Calculated properties

1. AgBi$_3$S$_6$ (P$\bar{1}$), -0.8% uniaxial strain parallel to [010]: DFT (PBEsol) E(ε) − E(0) 0.285 meV/atom, uniaxial stress (tension positive) -0.509 GPa
2. Mg$_2$ZrCu (P4/mmm): SevenNet-0 (machine-learned potential) (remark: doubtful: it relaxed to a cell whose proportions differ from the given one's by over 8%; without LO-TO splitting) highest phonon wavenumber at q = 0 (without LO–TO splitting) 265 cm^-1
3. delafossite YCuO2 (R-3m), -1% uniaxial strain along [11-20]: HISS computed minimum vertical band gap 4.619 eV
4. Zn$_3$In$_2$O$_6$ (R3m), (0001) in-plane biaxial strain of +1.5%: PET-OMAD-S (machine-learned potential) E(ε) − E(0) 4.742 meV/atom, mean biaxial stress (tension positive) 3.846 GPa